Simulation summary

formula, system, method, remark, anharmonicity-corrected wavenumber (Morse model) [cm⁻¹]
α-cristobalite SiO2(101) with 4.9 single silanols per nm², "band of the O-H stretch of weakly hydrogen-bonded OH bonded to Si (the higher in wavenumber of 2 such; 4 modes per cell) at the reacting site after the step O-MoOCl3* + H2O → O-MoOCl2(OH)* + HCl (earlier: MoOCl4 binds at O-H and loses Cl as HCl), 1.6 nm² cell", r²SCAN+rVV10, such values missed their lab check in r2SCAN+rVV10; the product may have lower forms; rough for a hydrogen-bonded group, 3531
β-Si3N4(0001) surface terminated with 6.0 NH2 and 6.0 NH per nm², "band of the antisymmetric N-H stretch of weakly hydrogen-bonded NH2 bonded to Hf and Si (one mode per cell) at the reacting site before the step N-Hf(NH2)(NEtMe)2* + NH3 → N-Hf(NH2)2(NEtMe)* + HNEtMe (earlier: Hf(NEtMe)4 binds at N-H and loses NEtMe as HNEtMe, then NH3 replaces the grafted group's NEtMe with NH2, releasing HNEtMe), 1.5 nm² cell", r²SCAN+rVV10, such values missed their lab check in r2SCAN+rVV10; rough for a hydrogen-bonded group, 3376